Calculated properties

We ran HISS+SOC on ordered In0.2Al0.8Sb (No. 82) and found that its computed band-gap energy is 1.69 eV.